First-principles data

Task: estimate the LDA result for the neutral Ta vacancy (site 2 of 2) in trigonal Ta₂W₂SSe₇ (P3m1, No. 156) (48-atom supercell, referenced to the pure elements) (remark: doubtful: it includes the strain energy of another functional's geometry).
Answer: formation energy 3.91 eV

Task: estimate the r²SCAN result for the neutral Mg vacancy in cubic MgY₃N (Pm3̄m, No. 221) (40-atom supercell, referenced to the pure elements).
Answer: formation energy 2.43 eV

Task: estimate the PBEsol result for the neutral O self-interstitial in trigonal BaIrRhO₆ (P312, No. 149) (27-atom supercell, referenced to the pure elements).
Answer: formation energy 0.73 eV

Q: What does SevenNet-l3i5+D3(BJ) (machine-learned potential) give for a neutral Se vacancy (site 2 of 4) in MgZn7S4Se4 (P1) (32-atom cell, from the pure elements)?
A: The formation energy is 3.59 eV.

Task: estimate the r2SCAN+D4 result for the neutral N vacancy (site 4 of 5) in monoclinic Ga₄Al₂N₅P (Cm, No. 8) (36-atom supercell, referenced to the pure elements).
Answer: formation energy 4.53 eV

Task: estimate the PBEsol result for a neutral B interstitial defect in tetragonal Ca₃Pd₂ (P4/mbm, No. 127) (30-site supercell, μ_Ca at the Ca-rich limit).
Answer: formation energy 1.30 eV

Q: What does AM05 give for the neutral P vacancy in orthorhombic SrCaZnPAs (Cmc2₁, No. 36) (30-atom supercell, referenced to the pure elements) (remark: doubtful: it includes the strain energy of another functional's geometry)?
A: The formation energy is 3.75 eV.

Q: What does HSE06 give for the neutral O vacancy (next to 3 Cd, 1 Mg and 2 Zn) in monoclinic MgCd₂ZnO₄ (P2/m, No. 10) (32-atom supercell, referenced to the pure elements)?
A: The formation energy is 3.26 eV.

Task: estimate the LAK result for the neutral Mg self-interstitial in orthorhombic MgSn₂O₃ (Pmmn, No. 59) (24-atom supercell, referenced to the pure elements) (remark: doubtful: it includes the strain energy of another functional's geometry).
Answer: formation energy 0.12 eV

Task: estimate the HSE06 result for the neutral W vacancy (site 1 of 3) in rhombohedral Ta₂W₃S₉Se (R3m, No. 160) (45-atom supercell, referenced to the pure elements) (remark: doubtful: it includes the strain energy of another functional's geometry).
Answer: formation energy 6.08 eV

Task: estimate the MACE-MPA-0 (machine-learned potential) result for the neutral Pb vacancy (site 1 of 4) in monoclinic ordered PbS₀.₇₅Te₀.₂₅ (Pm, No. 6) (32-atom supercell, referenced to the pure elements) (remark: doubtful: it includes the strain energy of another functional's geometry).
Answer: formation energy 1.15 eV

Task: estimate the BEEF-vdW result for the neutral N self-interstitial in monoclinic Nb₂MoCrN₄ (C2/m, No. 12) (32-atom supercell, referenced to the pure elements) (remark: doubtful: it includes the strain energy of another functional's geometry).
Answer: formation energy 3.10 eV